Formula & System & Theory & Remark & Result \\
\hline
an O vacancy near the interface of amorphous SiO2 on amorphous InGaZnO4 & 2.2 Å into the amorphous InGaZnO4 from interface 2, at a site bonded to 1 Ga + 2 Zn & HSE06 & one site in one model; one charge is only metastable; the glass itself may hold the carrier; the defect moves or rebonds away from this site; not converged with the cell's size; an unsure charge correction; a lower structure may be missing; this method missed its lab check & (+2/+1) charge transition level above the a-InGaZnO₄ VBM 3.43 eV; trap depth below the conduction band of amorphous InGaZnO₄, +2/+1 transition -0.81 eV; (+2/+1) charge transition level above the a-SiO₂ VBM 4.60 eV; trap depth below the conduction band of amorphous SiO₂, +2/+1 transition 2.87 eV; (+2/0) charge transition level above the a-InGaZnO₄ VBM 2.77 eV; trap depth below the conduction band of amorphous InGaZnO₄, +2/0 transition -0.14 eV \\
an O vacancy with 2 N in place of 2 O beside it near the interface of amorphous Al2O3 on amorphous InGaZnO4 & 2.4 Å into the amorphous InGaZnO4 from interface 1 & r²SCAN & one site in one model; the glass itself may hold the carrier; a nearby site is lower; a lower state of another sort isn't counted; the defect moves or rebonds away from this site; includes a wider rearrangement of the stack; the same calculation in HSE06 missed its lab check & (+4/+3) charge transition level above the a-InGaZnO₄ VBM 1.35 eV; (+4/0) charge transition level above the a-InGaZnO₄ VBM 1.35 eV; (+3/0) charge transition level above the a-InGaZnO₄ VBM 1.35 eV \\